According to r²SCAN, lithium copper niobium oxide (Li<sub>2</sub>CuNbO<sub>4</sub>) (space group Cmcm, #63) (no spin) has a formation energy from the elements of -2.18 eV atom⁻¹.